Simulation summary

At the PBEsol (partly with r²SCAN force constants) + T-matrix and Boltzmann transport level, a Mg interstitial defect in cassiterite (SnO2) (1×10²⁰ cm⁻³ of defects in the +2 charge state, neglecting phonon-carrier scattering) (remark: the same calculation in r2SCAN missed its lab check on dopants that give free carriers; the defect's scattering is probably a little low) shows an average defect scattering rate of 1.5 THz phonons from the force-constant difference alone of 2.8 ns⁻¹, an average defect scattering rate of 2 THz phonons from the force-constant difference alone of 12 ns⁻¹, an average defect scattering rate of 3 THz phonons from the force-constant difference alone of 85 ns⁻¹, an average defect scattering rate of 4 THz phonons from the force-constant difference alone of 87 ns⁻¹, an average defect scattering rate of 6 THz phonons from the force-constant difference alone of 100 ns⁻¹ and an average defect scattering rate of 8 THz phonons from the force-constant difference alone of 150 ns⁻¹.